Simulation summary

(100)-oriented Nb6RuPd surface (space group Pm-3, No. 200), outermost layer half a layer of Nb, subsurface Nb2Ru; DFT-r2SCAN; work function: 4.15 eV